Calculated properties

OH-terminated amorphous SiO2 (4.1 OH nm⁻²), reaction [C2H3O2]* + HfCp(OMe)3 → OMe* + [C2H3O2]Hf(C5H5)(OMe)2 (HfCp(OMe)3 = (cyclopentadienyl)trimethoxohafnium) at a full inhibitor layer of acetic acid (bound by AcOH + OH* → C2H3O2* + H2O; 3.4 per nm²), less one molecule per cell,, supercell area of 1.45 nm² / r²SCAN+rVV10 (remark: not checked against measurements; one patch of a glass that a learned potential made; the slab has a lower form) / ETS relative to the separated reactants: -0.06 eV / transition-state energy relative to the adsorbed state: 1.10 eV / reaction energy from the separated reactants to the adsorbed products: -0.86 eV / energy of the separated products relative to the separated reactants: -0.39 eV